Calculated properties

Task: estimate the r2SCAN meta-GGA result for cubic intermetallic Ru<sub>3</sub>Rh in Pm-3m (remark: doubtful).
Answer: alloy formation energy referenced to the Fm-3m phases of ruthenium and rhodium -9.129 meV atom⁻¹